Computed values

With HSE06, we obtain for Au on C's site in C (Fd-3m) (charge -1, 2 unpaired electrons) (remark: rough, as its spin state depends on the k-points) a distance from Au to C (the nearest C) of 1.88 Å, a stretching force constant between Au and C (the nearest C) of 29.8 eV/Å², a distance from Au to C (the 2nd to 4th nearest C) of 1.90 Å and a stretching force constant between Au and C (the 2nd to 4th nearest C) of 25.4 eV/Å².
Calculations on gold at an interstitial site (Au_i) in β-carborundum (charge state +1) with r²SCAN yield a distance from Au to C (the 2 nearest C) of 2.05 Å, a stretching force constant between Au and C (the 2 nearest C) of 13.8 eV/Å², a distance from Au to Si (the nearest Si) of 2.25 Å, a stretching force constant between Au and Si (the nearest Si) of 12.2 eV/Å², a distance from Au to C (the 3rd to 4th nearest C) of 2.43 Å and a stretching force constant between Au and C (the 3rd to 4th nearest C) of 2.5 eV/Å².